* C15 TiCo2 in Fd-3m, Au substituting for Co, 1 in 16: r²SCAN DOS within ~0.4 eV of EF 1.111 states/eV per atom, DOS spin polarization near EF -34.95 %, largest local magnetic moment (spin contribution) 1.389 μB
* SnSi₅C₂Ge₄ in P1, #1: HSE06 DOS within ~0.4 eV of EF 0.137 states/eV per atom